{"formula": "YCo₂Ga₂B (yttrium cobalt gallium boride)", "sg": "#123", "xc": "r2SCAN meta-GGA", "reflectance dip wavelength [nm]": 520, "reflectance at the dip [%]": 38}
{"formula": "Sc₂PtGe₂ (scandium platinum germanide)", "sg": "#127", "xc": "r2SCAN meta-GGA", "reflectance dip wavelength [nm]": 630, "reflectance at the dip [%]": 45}
{"formula": "B2 thorium monoarsenide", "xc": "r2SCAN meta-GGA", "reflectance dip wavelength [nm]": 660, "reflectance at the dip [%]": 35}
{"formula": "Na₃CuAs₃ (sodium copper arsenide)", "sg": "#12", "xc": "r2SCAN meta-GGA", "reflectance dip wavelength [nm]": 530, "reflectance at the dip [%]": 27}
{"formula": "Ca4GaP", "sg": "P4/mmm", "xc": "r2SCAN meta-GGA", "reflectance dip wavelength [nm]": 540, "reflectance at the dip [%]": 29}
{"formula": "Sr₂MgAu₃Ge₄ (strontium magnesium gold germanide)", "sg": "#115", "xc": "r2SCAN meta-GGA", "reflectance dip wavelength [nm]": 440, "reflectance at the dip [%]": 39}
{"formula": "Sr₂IrZn₃Ge₄ (strontium iridium zinc germanide)", "sg": "#115", "xc": "r2SCAN meta-GGA", "reflectance dip wavelength [nm]": 550, "reflectance at the dip [%]": 45}
{"formula": "intermetallic Ca₂CuZn₃", "sg": "#69", "xc": "r2SCAN meta-GGA", "reflectance dip wavelength [nm]": 610, "reflectance at the dip [%]": 67}